## F on O's site in amorphous In-Ga-Zn oxide (In:Ga:Zn = 1:3:2), at an O site originally bonded to Ga at 1.89 Å, Zn at 1.99 Å, Zn at 1.99 Å, Zn at 2.00 Å
DFT-HSE06 results
remark: a learned potential made the glass; not checked against measurements; one site in one model; one of its charges may have a lower form; the ion has left its site, so it's more like an interstitial near a neutral vacancy; includes a lasting rearrangement of the glass
(+/−) CTL below the CBM: -0.72 eV

## amorphous Ga-Zn oxide (Ga:Zn = 1:2), O atom (of a hydroxyl; neighbours Ga at 1.94 Å (which has 5 O), Ga at 2.03 Å (6 O), Zn at 2.10 Å (4 O); H at 0.973 Å; 0.97 Å from the defect) at interstitial H (charge +1; as a hydroxyl; nearest metals Ga at 2.5 Å, Zn at 2.6 Å, Zn at 2.7 Å, Ga at 2.8 Å and Zn at 3.0 Å), 1 eV broadening, energy scale calibrated to ZnO's measured peak
r²SCAN with a full core hole results
remark: such values missed their lab check; a learned potential made the glass; includes a lasting rearrangement of the glass
O K-edge XANES onset energy at σ = 0.25 Mb: 534.15 eV
centroid energy of the O K-edge absorption spectrum between 528 and 548 eV: 540.01 eV
position of the 1st of 3 absorption peaks at the O K edge: 536.3 eV
photon energy of O K-edge absorption peak 2 of 3: 541.1 eV
O K-edge absorption peak energy (3rd of 3 peaks): 543.9 eV